When TaMn2 [P63/mmc] (+1.6% biaxial strain in the (0001) plane, other dimensions held) is calculated with CHGNet 0.3.0 (machine-learned potential), the softest optical mode frequency at q = 0 (negative if unstable) is 21.71 1/cm. We ran SevenNet-l3i5+D3(BJ) (machine-learned potential) on SnSiS₄ [P4̄m2, No. 115] and found that its softest optical mode frequency at q = 0 (negative if unstable) is 23.55 1/cm. We ran PET-OMAD-S (machine-learned potential) on K₄ZnBiAs [R3m, No. 160] and found that its softest optical mode frequency at q = 0 (negative if unstable) is 20.83 1/cm. We ran vdW-DF-cx on WMo [Cmme, No. 67] (at 3 GPa) and found that its softest optical mode frequency at q = 0 (negative if unstable) is 107.4 1/cm. We ran PBE+D3(BJ) on GaP [R3̄m, No. 166] and found that its softest optical mode frequency at q = 0 (negative if unstable) is 67.41 1/cm. When SnHgS₂ [R3̄m, No. 166] is calculated with MACE-MPA-0 (machine-learned potential), the softest optical mode frequency at q = 0 (negative if unstable) is 49.04 1/cm. When Ti₂CN [R3̄m, No. 166] is calculated with SevenNet-l3i5 (machine-learned potential), the softest optical mode frequency at q = 0 (negative if unstable) is 196.5 1/cm. We ran MACE-MPA-0 (machine-learned potential) on NiMn₂SnO₆ [R3, No. 146] (remark: not the ground state) and found that its softest optical mode frequency at q = 0 (negative if unstable) is 143.5 1/cm. We ran MACE-MPA-0 (machine-learned potential) on PbZnS₂ [P6̄m2, No. 187] and found that its softest optical mode frequency at q = 0 (negative if unstable) is -155.9 1/cm. We ran Tersoff (force field) on Ge5Si [P3m1] and found that its softest optical mode frequency at q = 0 (negative if unstable) is 93.85 1/cm. When TaNbSb₂ [Imm2, No. 44] is calculated with PBEsol, the softest optical mode frequency at q = 0 (negative if unstable) is 103.2 1/cm. We ran PET-OMAD-S+D3(BJ) (machine-learned potential) on MgCdZn₂Te₄ [Pm, No. 6] and found that its softest optical mode frequency at q = 0 (negative if unstable) is 28.01 1/cm. When WMoS₂Se₂ [Cm, No. 8] (+3.6% shear, axes [010] and [001]) is calculated with r2SCAN+D3(BJ), the softest optical mode frequency at q = 0 (negative if unstable) is 119.5 1/cm, the mean electronic dielectric constant ε∞ is 12.10 and the polarization-averaged long-wavelength refractive index is 3.478. When PdCoNi2 [F-43m] is calculated with PET-OMat-S (machine-learned potential), the softest optical mode frequency at q = 0 (negative if unstable) is 152.6 1/cm. We ran optB88-vdW on purple plague (AuAl2) [Fm-3m] (-1% uniaxial strain along [111]) and found that its softest optical mode frequency at q = 0 (negative if unstable) is 208.8 1/cm. When hcp Re [P63/mmc] (-0.8% uniaxial strain along [1-100]) is calculated with PBE (remark: doubtful), the softest optical mode frequency at q = 0 (negative if unstable) is 86.20 1/cm. When ScMg₂TaS₆ [Fm3̄m, No. 225] is calculated with PET-OMat-S (machine-learned potential), the softest optical mode frequency at q = 0 (negative if unstable) is -206.9 1/cm. When TaSb2VO10 [Amm2] is calculated with CHGNet 0.3.0 (machine-learned potential), the softest optical mode frequency at q = 0 (negative if unstable) is -52.96 1/cm. When a sheet of Ge2SSe is calculated with SevenNet-l3i5 (machine-learned potential), the softest optical mode frequency at q = 0 (negative if unstable) is 63.93 1/cm. We ran PET-MAD-S 1.6 (machine-learned potential) on B2NP [R3m] (+1.6% uniaxial strain along [0001]) and found that its softest optical mode frequency at q = 0 (negative if unstable) is 311.6 1/cm. When Co₂Ni₂Mn [R3̄m, No. 166] is calculated with PET-OMat-S (machine-learned potential), the softest optical mode frequency at q = 0 (negative if unstable) is 92.55 1/cm. We ran PBEsol on RbAgS [P4/nmm, No. 129] and found that its softest optical mode frequency at q = 0 (negative if unstable) is 56.17 1/cm. When YLuAl₂O₆ [P3̄m1, No. 164] is calculated with PBEsol, the softest optical mode frequency at q = 0 (negative if unstable) is 94.30 1/cm. We ran r2SCAN on WC-type HfS and found that its softest optical mode frequency at q = 0 (negative if unstable) is 301.6 1/cm. We ran SevenNet-l3i5 (machine-learned potential) on TiReSi [P6̄2m, No. 189] (ε_[0001] = +3%, uniaxial) and found that its softest optical mode frequency at q = 0 (negative if unstable) is 81.76 1/cm. We ran PBEsol on W2MoN3 [P-6m2] (+2% biaxial strain in the (0001) plane) and found that its softest optical mode frequency at q = 0 (negative if unstable) is 78.19 1/cm. We ran GFN1-xTB (tight binding) on Ga₂AlAs₃ [P3m1, No. 156] (ε_[112̄0] = +2%, uniaxial) and found that its softest optical mode frequency at q = 0 (negative if unstable) is 42.77 1/cm. We ran PBEsol on GaAs (+6.75% shear, axes [110] and [001]) and found that its softest optical mode frequency at q = 0 (negative if unstable) is 257.6 1/cm. We ran MACE-MPA-0 (machine-learned potential) on NaCuGaS3 [Imm2] and found that its softest optical mode frequency at q = 0 (negative if unstable) is -197.2 1/cm. When Fe₂PdPt₃Ni₂ [Pmmm, No. 47] is calculated with EAM (force field), the softest optical mode frequency at q = 0 (negative if unstable) is 81.95 1/cm. We ran PET-OMat-S (machine-learned potential) on Fe₃CoPt₄Mn₄ [Pmm2, No. 25] and found that its softest optical mode frequency at q = 0 (negative if unstable) is 63.89 1/cm. We ran PET-OMat-S (machine-learned potential) on RuCoPdSi₆ [Imm2, No. 44] and found that its softest optical mode frequency at q = 0 (negative if unstable) is 89.06 1/cm.